Compound & System & Functional & Remark & Result \\
\hline
Ruddlesden-Popper Sr2TiO4 with 2 Al for Ti and 1 O vacancy in 4 formula units & lowest arrangement found, stress-free, space group Cmmm & DFT-PBEsol & not checked against measurements & frequency of the lowest optical mode at Γ in the 27-atom cell without LO-TO splitting 74 cm-1; frequency of the hardest optical Γ mode in the 27-atom cell with no LO-TO correction 884 cm-1 \\
a-In–Ga–Zn–O with cation ratio In:Ga:Zn = 4:2:3 & O atom (bonded to 3 In and 1 Zn; 3.33 Å from the defect) at interstitial H (charge -1; as a hydroxyl; nearest metals Ga at 2.4 Å, Zn at 2.6 Å, Zn at 2.8 Å, In at 2.9 Å and Ga at 3.0 Å) & DFT (r2SCAN) & such values missed their lab check; a learned potential made the glass; metals trap two of the electrons, and in HSE06 such forms are almost never as stable as charge +1 & ¹⁷O quadrupole coupling constant (C_Q) -1.94 MHz; ηQ 0.29 \\